Computed values

compound	case	theory	remark	adsorption energy before reaction (negative if bound) [eV]	reaction energy (from the separated reactants to the separated products) [eV]	reaction energy (from the separated reactants to the adsorbed products, before desorption) [eV]	desorption energy of the gaseous product [eV]
amorphous SiO2 with 4.1 OH per nm²	reaction (O)2GaMe* + H2O → (O)2Ga(OH)* + CH4 (co-reactant's ligand exchange; following O-H* + GaMe3 → O-GaMe2* + CH4 and then O-H* + O-GaMe2* → (O)2GaMe* + CH4; the grafted Ga is bonded to two O of the surface), 1.45 nm² cell	HSE06-D3(BJ)//r2SCAN+rVV10 with a ωB97M-V cluster correction	not checked against measurements; one patch of a glass that a learned potential made	-1.02	-0.50	-0.67	0.17